First-principles data

With r²SCAN+U, we obtain for rhombohedral CoO6Sr2Te (R-3, no. 148) a volume of 12.6 Å³ per atom.